| Formula | Case | Method | Remark | Activation energy from the adsorbed state [eV] | ΔE‡ relative to separated reactants [eV] | Reverse activation barrier Ea,r with respect to the adsorbed products [eV] | Overall energy barrier including desorption (largest rise from any state to a subsequent one) [eV] |
|---|---|---|---|---|---|---|---|
| hydroxylated α-Al2O3(0001), with 15.3 bridging OH per nm² | reaction O-H* + B(OEt)3 → O-B(OEt)2* + EtOH (first ligand exchange), 1.37 nm² cell | RPBE//r²SCAN+rVV10 | r2SCAN+rVV10 missed its lab check on barriers | 0.99 | 1.40 | 0.90 | 1.40 |